- CdSnPSb [R3m]: r²SCAN+D3(BJ) (remark: doubtful: the gap is so narrow that the bands may be inverted) electron band mass 0.04 mₑ
- CsTlHBr [P4mm]: LDA electron band mass 0.30 mₑ
- F12 Ni1 Sb2 [P-1]: r²SCAN+rVV10 (remark: doubtful) electron band mass 3.23 mₑ
- spinel CdAl2O4, ε_[001] = -1.6%, uniaxial: PBEsol electron band mass 0.30 mₑ
- Ba2 O6 Sn1 Ti1 [Amm2], ε_[001] = +1.5%, uniaxial: r2SCAN electron band mass 0.48 mₑ
- ordered Si0.5Ge0.5 [I-4m2], -2.4% (001) biaxial strain, out-of-plane dimension fixed: PBEsol (remark: doubtful: the gap is so narrow that the bands may be inverted) electron band mass 0.26 mₑ
- Ba1 K2 S2 [P-3m1]: PBE+D3(BJ) electron band mass 0.32 mₑ
- Br2 Cs1 Ge1 I1 [Amm2]: r2SCAN electron band mass 0.14 mₑ
- Al6 As1 P5 [Pmm2]: LDA (remark: doubtful) electron band mass 0.30 mₑ
- zinc-blende InP [F-43m]: SCAN electron band mass 0.06 mₑ; vs experimental value: electron mass = 0.078 m_e (298 K)
- Br1 Cs2 F1 [P4/mmm]: LDA electron band mass 0.39 mₑ
- YGaN2 [P-4m2]: LDA electron band mass 0.24 mₑ
- Ga5PAs4 [R3m], +1.5% biaxial strain in the (0001) plane, other dimensions held: PBEsol electron band mass 0.03 mₑ
- Hf1 O8 Sn3 [C222], in the unit cell of HfTi3O8: PBEsol+U electron band mass 0.36 mₑ
- Cs2TaNbO6 [Pmm2], -3.6% biaxial strain in the (001) plane: r2SCAN (remark: doubtful) electron band mass 0.57 mₑ
- Lu2Te3 [R-3c]: optB88-vdW (remark: doubtful: the cell isn't fully relaxed) electron band mass 0.49 mₑ
- As3 Ga4 In4 P5 [Cm]: PBE+D3 electron band mass 0.03 mₑ
- ScBN2 [R3m]: r2SCAN electron band mass 1.39 mₑ
- yavapaiite-type BaGeP2O8, uniaxial [100] strain of -3%, laterally clamped: PBE electron band mass 0.64 mₑ
- Lu1 O4 Ta1 [P-4m2]: r2SCAN (remark: doubtful) electron band mass 0.73 mₑ
- defect chalcopyrite ZnIn2Te4: PBEsol electron band mass 0.09 mₑ
- ordered Hf0.5Zr0.5S2, nanosheet, uniaxial strain εxx = +0.8%, x ∥ shortest lattice vector: LDA (remark: doubtful) electron band mass 0.39 mₑ
- Mg2 O4 Sn1 [Pbam]: RPBE electron band mass 0.28 mₑ
- inverse spinel Zn2SnO4 [Imma]: LDA electron band mass 0.22 mₑ; vs experimental value: Zn2SnO4 (Fd-3m): electron mass = 0.23 m_e